According to LC-ωPBE-D3(BJ)/SMD//B3LYP-D4, Si-O scission by HOAc (aqueous, SiO2 modeled as the cluster Si(OH)3-OSiH3) (extra explicit waters: 3, etchant: 1 M, mechanism: associative) (remark: this method missed its lab check; the change with temperature is unreliable) has a log10 of the Eyring rate per bond in s⁻¹ (80 °C, 1 mol/L of etchant) of -0.8.
At the HSE06 ΔSCF on r²SCAN+rVV10 geometries level, a C atom (in C4H11O2Si; bonded to 2 H and 2 C) of the adsorbed product of the step O-Si(nPr)(OMe)2* + H2O → O-Si(nPr)(OH)(OMe)* + MeOH (earlier: Si(nPr)(OMe)3 binds at O-H and loses OMe as MeOH) on amorphous SiO2 with 4.1 OH groups/nm² (surface coverage 0.69 nm⁻²) (remark: not checked against measurements; one small patch, and a learned potential made the glass; the surface is metastable, as it has a lower form; the product may have lower forms) shows a core-level C 1s binding-energy shift (relative to C bonded to 2 H and 2 C in gaseous Si(nPr)(OMe)3) of -0.52 eV.
According to r²SCAN+rVV10, the reaction N(surface) + 3/2 F2(g) → 3 F(surface) + 1/2 N2(g) on (0001) surface of β-Si3N4 at initial F and NH coverages of 6.0 and 6.0 nm⁻², respectively, after substitution of 3 F for each of 4.0 N atoms per nm² (simulation cell with a 1.50 nm² cross-section parallel to the surface) (remark: not checked against measurements; a rebuilt layer, which a real surface needn't reach) has a mean reaction energy (from zero up to this coverage) of -10.50 eV.
At the r²SCAN+rVV10//rev-vdW-DF2 level, the Mo(C2H5)Br3 + H → MoBr3 + C2H6 reaction with all species adsorbed on Mo(110) (remark: the same calculation in rev-vdW-DF2 missed its lab check; a reactant or product has no intact minimum; further bonds break past the saddle) shows an activation barrier from the separately adsorbed reactants of 1.06 eV.
According to ωB97M(2)//PBE0-D3(BJ), the gas-phase reaction SiH3(NEt2) + NH3 → SiH2(NH2)(NEt2) + H2 has a reaction enthalpy at 298 K of -54.9 kJ/mol.
According to optB88-vdW//rev-vdW-DF2, CHNH(ads) → HCN(ads) + H(ads) on the Ru(10-11) surface (remark: not checked against measurements) has a reaction energy (each species adsorbed separately) of 0.04 eV.
At the DFT (r2SCAN) level, the Σ7 (21-30)[0001] symmetric tilt grain boundary in hcp Ti (remark: a lower structure may exist; may depend on the cell's size) shows a shortest Ti-Ti distance of 2.61 Å.
At the rev-vdW-DF2 level, the elementary step CN_ads → C_ads + N_ads at the Al-terminated Al3Ta(110) surface (remark: this method missed its lab check) shows an activation barrier from the adsorbed reactant of 1.44 eV.
According to ωB97X-D3(BJ), gaseous Al(allyl)2⁺ (singlet, cation of: bis(allyl)aluminium) has a zero-point energy of 3.840 eV.
At the DFT (r2SCAN) level, a single In impurity atom in a borosilicate glass of composition four B to 15 Si (for q = 0, averaged over cells with only the lowest-energy site of each counted) (remark: this method missed its lab check; the glass is a bond-switching model) shows a distance from In to its nearest atom of 2.75 Å.
At the r²SCAN+rVV10 level, a 6-atom Pd cluster on bare θ-TaN(0001), ending in Ta (unreacted with the surface) (remark: this method missed its lab check; a larger cell may hold a lower, longer shape; the program warned about an electronic state; the slab's magnetism may be an artefact) shows an energy of the heaped or upright form less the flat-lying form of 2.50 eV.
At the r²SCAN ΔSCF on r²SCAN+rVV10 geometries level, a surface Ti atom (bonded to 5 N, and to Cl of the adsorbate; 0.1 Å below the adsorbate-free surface's top heavy atom; one of 3 alike) beside reacted SiCl4 (split into Cl3Si (on Ti) and Cl (on Ti)) on bare TiN(100) (coverage 0.86 per nm²) (remark: its lab check passed, but had no case like this; other products may be lower) shows a core-level Ti 2p3/2 binding-energy shift (relative to the substrate's own line) of 0.24 eV, an initial-state part of the Ti 2p3/2 shift (relative to the substrate's own line) of 0.35 eV and a final-state (screening) part of the Ti 2p3/2 shift (relative to the substrate's own line) of -0.11 eV.